Calculated properties

We ran r2SCAN on ScCu4Cd [F-43m] (+2.4% biaxial strain in the (110) plane) and found that its volumetric mass density is 7.752 g cm⁻³, its average nearest-neighbor distance ⟨dNN⟩ is 2.603 Å, its shortest bond length from Cu to its first coordination sphere is 2.425 Å, its distance from Cu to its farthest first-shell neighbor is 2.540 Å and its εzz (z normal to the (110) plane) is -1.624 %.

When Sc3Zn2Sn [P4/mmm] is calculated with r2SCAN, the volumetric mass density is 5.378 g cm⁻³, the average nearest-neighbor distance ⟨dNN⟩ is 2.914 Å, the length of lattice vector a is 3.367 Å, the unit cell dimension c is 10.47 Å and the average distance from the Sn site to its 14 nearest neighbors is 3.251 Å.

We ran r2SCAN on Na2ScPS4 [P2/m] and found that its volumetric mass density is 2.675 g cm⁻³, its average nearest-neighbor distance ⟨dNN⟩ is 2.600 Å, its length of lattice vector a is 6.448 Å, its lattice constant b is 3.689 Å, its unit cell dimension c is 6.863 Å and its β angle of the conventional unit cell is 108.0 deg.

We ran HSE06 on Cd3MnSe4 [R3m] (remark: not the ground state) and found that its volumetric mass density is 5.196 g cm⁻³, its average nearest-neighbor distance ⟨dNN⟩ is 2.624 Å, its length of lattice vector a is 4.314 Å, its unit cell dimension c is 42.13 Å and its average distance from the Mn site to its 4 nearest neighbors is 2.594 Å.

When ordered ZnIn0.5Ga0.5 [P4/mmm] is calculated with r2SCAN, the volumetric mass density is 7.215 g cm⁻³, the average nearest-neighbor distance ⟨dNN⟩ is 2.842 Å and the average distance from the Zn site to its 12 nearest neighbors is 2.954 Å.

When CoCuNi2 [P2/m] is calculated with PBEsol, the volumetric mass density is 9.399 g cm⁻³, the average nearest-neighbor distance ⟨dNN⟩ is 2.459 Å, the length of lattice vector a is 4.259 Å, the lattice constant b is 2.460 Å, the unit cell dimension c is 8.215 Å and the β angle of the conventional unit cell is 100.1 deg.

When AgCuZnSiTe2Se2 [P1] is calculated with HSE06, the volumetric mass density is 5.484 g cm⁻³, the average nearest-neighbor distance ⟨dNN⟩ is 2.450 Å, the length of lattice vector a is 5.916 Å, the lattice constant b is 5.931 Å, the unit cell dimension c is 7.121 Å and the mean interatomic distance between selenium and its 4 nearest neighbouring atoms is 2.484 Å.

We ran r2SCAN on TiZnIn2 [P4/mmm] and found that its volumetric mass density is 7.678 g cm⁻³, its average nearest-neighbor distance ⟨dNN⟩ is 2.959 Å, its length of lattice vector a is 4.237 Å, its unit cell dimension c is 4.131 Å and its average distance from the Ti site to its 12 nearest neighbors is 2.971 Å.

When LaYIr4 [F-43m] is calculated with PBEsol, the volumetric mass density is 15.25 g cm⁻³, the average nearest-neighbor distance ⟨dNN⟩ is 2.828 Å, the length of lattice vector a is 7.572 Å and the average distance from the Ir site to its 6 nearest neighbors is 2.677 Å.

When MgY3N [Pm-3m] (+3% biaxial strain in the (001) plane) is calculated with r2SCAN, the volumetric mass density is 4.205 g cm⁻³, the average nearest-neighbor distance ⟨dNN⟩ is 2.652 Å, the shortest bond length from Mg to its first coordination sphere is 3.464 Å, the distance from Mg to its farthest first-shell neighbor is 3.554 Å and the εzz (z normal to the (001) plane) is -2.284 %.

We ran HSE06 on Mg6TiO8 [Fm-3m] (+0.75% uniaxial strain along [001]) and found that its volumetric mass density is 3.563 g cm⁻³, its average nearest-neighbor distance ⟨dNN⟩ is 2.030 Å, its shortest bond length from O to its first coordination sphere is 1.944 Å, its distance from O to its farthest first-shell neighbor is 2.127 Å and its average transverse strain is -0.197 %.

We ran PBEsol on CdPbSnSe3 [P3m1] and found that its volumetric mass density is 7.278 g cm⁻³, its average nearest-neighbor distance ⟨dNN⟩ is 2.916 Å, its length of lattice vector a is 4.186 Å, its unit cell dimension c is 10.15 Å and its average distance from the Cd site to its 6 nearest neighbors is 2.850 Å.

When Sr2CdC3N6 [C2/m] is calculated with r2SCAN, the volumetric mass density is 3.579 g cm⁻³, the average nearest-neighbor distance ⟨dNN⟩ is 1.559 Å, the length of lattice vector a is 6.629 Å, the lattice constant b is 11.45 Å, the unit cell dimension c is 5.468 Å and the β angle of the conventional unit cell is 114.3 deg.

When Sn3As2Se3S3 [P1] is calculated with PBEsol, the volumetric mass density is 4.908 g cm⁻³, the average nearest-neighbor distance ⟨dNN⟩ is 2.485 Å, the length of lattice vector a is 6.597 Å, the lattice constant b is 6.845 Å, the unit cell dimension c is 7.089 Å and the mean S NN distance is 2.278 Å.

We ran HSE06 on Cd3ZnTe4 [Pmm2] and found that its volumetric mass density is 5.631 g cm⁻³, its average nearest-neighbor distance ⟨dNN⟩ is 2.754 Å, its length of lattice vector a is 4.556 Å, its lattice constant b is 9.134 Å, its unit cell dimension c is 6.470 Å and its average distance from the Zn site to its 4 nearest neighbors is 2.688 Å.

When Sn3AsO4F3 [R3] is calculated with r2SCAN, the volumetric mass density is 4.536 g cm⁻³, the average nearest-neighbor distance ⟨dNN⟩ is 1.901 Å, the length of lattice vector a is 12.15 Å and the unit cell dimension c is 4.745 Å.

We ran r2SCAN on Ag2Hf2NbPO10 [C2] and found that its volumetric mass density is 6.265 g cm⁻³, its average nearest-neighbor distance ⟨dNN⟩ is 1.840 Å, its length of lattice vector a is 7.344 Å, its lattice constant b is 8.905 Å, its unit cell dimension c is 7.703 Å and its β angle of the conventional unit cell is 115.7 deg.

When mercury(II) sulfide [P4_2/mnm] is calculated with r2SCAN, the volumetric mass density is 7.064 g cm⁻³, the average nearest-neighbor distance ⟨dNN⟩ is 2.515 Å, the length of lattice vector a is 7.199 Å, the unit cell dimension c is 4.220 Å and the mean interatomic distance between mercury and its 4 nearest neighbouring atoms is 2.574 Å. Measurements on HgS (red, P3121) find a density of 8.09 g/cm³ (298 K).

When caesium hexafluorohafnate [P-3m1] is calculated with r2SCAN, the volumetric mass density is 5.330 g cm⁻³, the average nearest-neighbor distance ⟨dNN⟩ is 2.241 Å, the length of lattice vector a is 6.365 Å, the unit cell dimension c is 4.958 Å and the average distance from the Hf site to its 6 nearest neighbors is 1.996 Å. In the lab, Cs2HfF6 (P-3m1) shows a = 6.39, c = 5 Å (hexagonal, powder, X-ray diffraction card).

We ran r2SCAN on KLuSe2 [P-3m1] and found that its volumetric mass density is 5.472 g cm⁻³, its average nearest-neighbor distance ⟨dNN⟩ is 2.954 Å, its length of lattice vector a is 4.086 Å, its unit cell dimension c is 7.807 Å and its average distance from the Lu site to its 6 nearest neighbors is 2.831 Å.

When Sc2Se [P4/nmm] is calculated with PBEsol, the volumetric mass density is 4.372 g cm⁻³, the average nearest-neighbor distance ⟨dNN⟩ is 2.684 Å, the length of lattice vector a is 3.765 Å, the unit cell dimension c is 9.052 Å and the average distance from the Se site to its 6 nearest neighbors is 2.727 Å.

We ran r2SCAN on CdHg3Zn2Te6 [P3m1] and found that its volumetric mass density is 6.738 g cm⁻³, its average nearest-neighbor distance ⟨dNN⟩ is 2.746 Å, its length of lattice vector a is 4.530 Å, its unit cell dimension c is 22.33 Å and its average distance from the Te site to its 4 nearest neighbors is 2.782 Å.

When LaZrC [Pmmn] is calculated with r2SCAN, the volumetric mass density is 5.938 g cm⁻³, the average nearest-neighbor distance ⟨dNN⟩ is 2.394 Å, the length of lattice vector a is 3.532 Å, the lattice constant b is 4.681 Å, the unit cell dimension c is 8.191 Å and the average distance from the Zr site to its 4 nearest neighbors is 2.324 Å.

When Li2Al [Cmcm] is calculated with PBEsol, the volumetric mass density is 1.401 g cm⁻³, the average nearest-neighbor distance ⟨dNN⟩ is 2.692 Å, the length of lattice vector a is 4.576 Å, the lattice constant b is 9.532 Å, the unit cell dimension c is 4.442 Å and the average distance from the Al site to its 14 nearest neighbors is 2.932 Å.